Simulation summary

Crystal; System; Functional; Remark; Reaction energy of the ligand's uptake [eV]
FeCl2(10-14) facet; reaction Fe(acac)* + Cl* + Hacac(g) → Fe(acac)2* + HCl(g) at a top Fe atom (originally bonded to 5 Cl), cell area 1.50 nm²; r2SCAN+rVV10; not checked against measurements; 0.06